Calculated properties

[r2SCAN] CuAuSn₃ (space group P1̄): unscreened Drude plasma energy = 6.89 eV, lowest unscreened intraband plasma energy over electric-field directions = 6.05 eV, position of the lowest plasmon resonance = 12.93 eV, −ε′/ε″ (633 nm) = 1.4, solar absorptivity of the opaque material = 17 %, daylight transmission at 10 nm thickness = 17 %
[r2SCAN] Pd₄PtBi (space group C2/m): total DOS at the Fermi energy calculated with SOC = 0.57 per eV per atom
[r2SCAN] SrNiHf₂N₄ (space group Cmcm): total magnetic moment per atom = 0.00 μB/atom
[r2SCAN] V9Ir (space group C2/m): nearest-neighbour spacing d(V–V) = 2.51 Å, minimum V–Ir interatomic distance = 2.58 Å
[r2SCAN+rVV10] GeHF₅ (space group Cc): cell volume per atom = 13.3 Å3/atom
[r2SCAN] SrAu3Sn3 (space group Pmmn): total DOS at the Fermi energy calculated with SOC = 0.33 per eV per atom
[r2SCAN+U+rVV10] Na6CoBr8 (space group R-3m): cell volume per atom = 26.5 Å3/atom
[r2SCAN] ThZrGe₂O₈ (space group I4̄m2): minimum Ge–O interatomic distance = 1.74 Å, minimum Zr–O interatomic distance = 2.20 Å, minimum Th–O interatomic distance = 2.30 Å
[r2SCAN] Ti₅PdPt₄ (space group P4/mmm): mean atoms-in-molecules (AIM) charge on Ti = 1.38 e, mean atoms-in-molecules (AIM) charge on Pd = -1.23 e, mean atoms-in-molecules (AIM) charge on Pt = -1.42 e
[r2SCAN+rVV10] LiIn₅Se₈ (space group P4̄2m): mean Bader atomic volume of lithium = 3.8 Å³, mean Bader atomic volume of indium = 21.1 Å³, mean Bader atomic volume of selenium = 35.4 Å³
[r2SCAN] Rb₃Zn₂F₈ (space group R3̄m): formation energy per atom = -2.54 eV/atom
[r2SCAN+rVV10] RaMnS₂ (space group Cmcm): maximum integrated spin magnetization within an atomic sphere = 3.99 Bohr magnetons
[r2SCAN+U] Cs2Pu3O6 (space group C2/m): main component Vzz of the EFG tensor at Cs = -16.6 ×10²¹ V/m², quadrupole asymmetry parameter for cesium = 0.02, Cs NQCC (absolute value) = 1.37 MHz, max. NQR freq. (Cs) = 0.294 MHz
[r2SCAN] K₂NpF₆ (space group Immm): total magnetic moment per atom = 0.33 μB/atom
[r2SCAN+U] CsMnNpCl6 (space group Imma): total magnetic moment per atom = 0.00 μB/atom
[r2SCAN] Sc6NiPd5 (space group Immm) (remark: metallic, and in good metals electrons carry most of the heat): B/G ratio = 2.90, speed of sound (longitudinal) = 5.08 km/s, speed of sound (transverse waves) = 2.47 km/s, mean sound speed = 2.77 km/s, characteristic Debye temperature Θ = 318 K, minimum lattice thermal conductivity = 0.83 W/(m K)
[r2SCAN] Ca₂Cu₃AuGa₄ (space group P4̄m2): total DOS at the Fermi energy calculated with SOC = 0.42 per eV per atom
[r2SCAN] Y2Pd5Au5 (space group C2/m): σ_abs/V for a small spherical nanoparticle in water at λ = 400–700 nm = 16 μm²/μm³, σ_abs/V for a small spherical nanoparticle in water at λ = 700–1350 nm = 5.8 μm²/μm³
[r2SCAN+rVV10] TlPb₂BrCl₄ (space group C2/m): cell volume per atom = 28.6 Å3/atom
[r2SCAN] EuNi₂Sb₂ (space group I4/mmm): formation energy per atom = -0.59 eV/atom
[r2SCAN] Sr₃(SeO₃)₂Cl₂ (space group C2): main component Vzz of the EFG tensor at Se = -35.9 ×10²¹ V/m², quadrupole asymmetry parameter for selenium = 0.12, main component Vzz of the EFG tensor at Cl = -2.38 ×10²¹ V/m², quadrupole asymmetry parameter for chlorine = 0.71, Cl NQCC (absolute value) = 4.70 MHz, max. NQR freq. (Cl) = 2.54 MHz
[r2SCAN] HoTiSi (space group P4/nmm): cell volume per atom = 20.3 Å3/atom
[r2SCAN+rVV10 shifted to the HSE06 gap] PbInClF₂ (space group P2₁/m): refractive index extrapolated to infinite wavelength = 2.04, electronic part of the relative permittivity (εel) = 4.15, refractive index at a wavelength of 589 nm = 2.14, long-wavelength birefringence = 0.038, double refraction for 589 nm light = 0.056, νd = 13
[r2SCAN] Sc₂MnGa₃ (space group Fmmm): Drude plasma frequency = 2.28 eV, square root of the mean-square Fermi velocity = 2.75 ×10⁵ m/s, ρ·λ = 28.1 ×10⁻¹⁶ Ω m², smallest intraband plasma frequency = 1.67 eV, max. plasma freq. = 2.99 eV, electrical resistivity times electron mean free path (ρ·λ) for transport along the best axis = 17.8 ×10⁻¹⁶ Ω m²